Calculated properties

When a Si dopant on an As site (site 1 of 2) in In8N3As5 in #119 (substitution level 1/10) is calculated with HSE06, the substitution energy E_sub is 1.71 eV.

We ran HSE06 on a W dopant on a Zr site in Y3ZrO in #166 (substitution level 1/7) (remark: doubtful: it includes the strain energy of another functional's geometry) and found that its substitution energy E_sub is 1.35 eV.